We ran r²SCAN on a (001)-oriented PtCu2Zn surface (P4/mmm) (terminated by 2 Cu, with PtZn beneath) and found that its work function is 4.28 eV.

When the (001) surface of TiCuGe (Pnma) (ending in Cu over Cu) is calculated with r²SCAN, the work function is 4.08 eV.

We ran r²SCAN on a (100)-oriented NaZn13-type LaCu13 surface (terminated by 2 Cu, with 2 Cu and 5 Cu beneath) and found that its work function is 4.31 eV.

When a (001)-oriented UTcC2 surface (Pnma) (C-terminated, with U beneath) is calculated with r²SCAN, the work function is 4.14 eV.

We ran r²SCAN on a (010)-oriented NiBi surface (Cmcm) (Bi-terminated, with Ni beneath) and found that its work function is 4.11 eV.

We ran r²SCAN on the (101) surface of Ti3Ni4Sb4 (I-42m) (ending in Sb over Ni) and found that its work function is 4.51 eV.

When the (001) surface of orthorhombic OsB2 (Pmmn) (ending in Os over 2 B) is calculated with r²SCAN, the work function is 3.96 eV.

We ran r²SCAN on a (111)-oriented Fe14GaGe surface (Cmmm) (Fe7Ge-terminated, with Fe7Ga beneath) and found that its work function is 4.72 eV.

When a (110)-oriented full-Heusler Rh2MnSn surface (Rh2MnSn-terminated, with Rh2MnSn beneath) is calculated with r²SCAN, the work function is 4.59 eV.

When a (001)-oriented Cu3MnS4 surface (I-42m) (terminated by a half-occupied layer of Cu, with 2 S beneath) is calculated with r²SCAN, the work function is 5.98 eV.

We ran r²SCAN on a (001)-oriented Ti3VC3 surface (Cmcm) (Ti3VC3-terminated, with Ti3VC3 beneath) and found that its work function is 4.00 eV.

When the (103) surface of V7O13 (P-1) (ending in 2 O over O, O and O) is calculated with r²SCAN, the work function is 5.26 eV.

We ran r²SCAN on the (01-12) surface of Hf3NbAl8 (R3m) (ending in 6 Al over 2 Hf) and found that its work function is 4.10 eV.

We ran r²SCAN on a (100)-oriented NiCo2S4 surface (Fd-3m) (Ni-terminated, with 2 S beneath) and found that its work function is 5.30 eV.

When a (10-11)-oriented Y8GeP3S4 surface (R-3m) (terminated by a half-occupied layer of Y, with GePS2 beneath) is calculated with r²SCAN, the work function is 2.51 eV.

We ran r²SCAN on a (01-12)-oriented Chevrel phase HoMo6Se8 surface (Se-terminated, with Se and Mo beneath) and found that its work function is 5.10 eV.

We ran r²SCAN on a (100)-oriented Sr2AgCuO4 surface (P4/mmm) (terminated by a half-occupied layer of SrAg, with 2 O beneath) and found that its work function is 2.44 eV.

We ran r²SCAN on a (0001)-oriented hexagonal Pd2Si surface (Pd3Si-terminated, with Pd3Si2 beneath) and found that its work function is 4.66 eV. Measurements on Pd2Si (P-62m) find a work function of 5.1 eV (approximate mid-value of reported values).

We ran r²SCAN on the (01-12) surface of MoAl5 (R-3c) (ending in Al over Al and Al) and found that its work function is 4.24 eV.

When a (101)-oriented HfZr4C5 surface (I4/mmm) (terminated by a half-occupied layer of C, with Zr, C and Hf beneath) is calculated with r²SCAN, the work function is 3.65 eV.

We ran r²SCAN on the (10-10) surface of NiNb4S8 (P63/mmc) (ending in 2 Nb over 4 S) and found that its work function is 4.16 eV.

We ran r²SCAN on a (100)-oriented Ta2C surface (Pnnm) (terminated by 2 Ta, with C beneath) and found that its work function is 4.76 eV.

We ran r²SCAN on a (0001)-oriented VCo2Ni surface (R-3m) (VNi3-terminated, with 3 Co beneath) and found that its work function is 4.91 eV.

We ran r2SCAN+rVV10 on the (110) surface of Hg2Ge2As3P (C2) (ending in As over Ge) and found that its work function is 5.18 eV.

We ran r²SCAN on the (001) surface of Fe3Al2Si4 (Cmcm) (ending in half a plane of Si over Si) and found that its work function is 4.68 eV.

When a (101)-oriented ThCr2Si2-type LaCo2P2 surface (P-terminated, with Co beneath) is calculated with r²SCAN, the work function is 4.52 eV.

When a (11-20)-oriented SrCo2Al9 surface (P6/mmm) (terminated by 2 Al, with SrCo2Al3 beneath) is calculated with r²SCAN, the work function is 3.71 eV.

When a (110)-oriented V5Ge3 surface (I4/mcm) (terminated by 2 Ge, with 2 V beneath) is calculated with r²SCAN, the work function is 4.65 eV.

We ran r²SCAN on a (10-11)-oriented PdPt3Cu2 surface (P-3m1) (terminated by a half-occupied layer of Pt, with PdCu2 beneath) and found that its work function is 5.16 eV.

When a (001)-oriented ZrIn3 surface (I4/mmm) (terminated by 2 In, with In beneath) is calculated with r²SCAN, the work function is 4.20 eV.

We ran r²SCAN on a (110)-oriented Ca2RhCuIn surface (Imm2) (In-terminated, with Ca beneath) and found that its work function is 3.59 eV.

When the (110) surface of YZr4N4 (I4/m) (ending in Y over ZrN) is calculated with r²SCAN, the work function is 2.67 eV.